Ca2YWO6 [P21/c] by r2SCAN+U → other spins edge below the valence band top 2.52 eV, other spins edge above the conduction band bottom 0.40 eV